Computed values

formula  symmetry  case  theory  remark  calculated narrowing of the energy gap E_g [eV]  valence band maximum relative to that of the perfect crystal [eV]  ΔE_c relative to the perfect crystal (positive = higher in energy) [eV]
BAs  F-43m  antiphase boundary on (110), after sliding sideways from the ideal structure, under 2% tensile biaxial strain in the plane, repeated every 30 Å  TASK on r2SCAN geometries  not checked against measurements  0.345  0.011  -0.334